First-principles data

## C–Os pair (neutral atoms, isolated), zero of energy at infinitely separated atoms, lowest electronic state obtained
scalar-relativistic ωB97M-V results
remark: not checked against measurements
interaction energy (0.5 Å apart): 692.2 eV
interaction energy (0.6 Å apart): 383.0 eV
interaction energy (0.7 Å apart): 217.4 eV

## bare GaN(10-10) surface, reaction NH2N(CH3)2(g) → NH2* + N(CH3)2* (dissociative adsorption; NH2 goes to the N atom and N(CH3)2 to the Ga atom) at two top atoms that surface each other across a trough (bare Ga and bare N), 1.32 nm² supercell
r2SCAN+rVV10 results
remark: this method missed its lab check on barriers
activation barrier (from the adsorbed state): 2.56 eV
transition-state energy (relative to the separated reactants): 0.24 eV
reverse barrier: 1.83 eV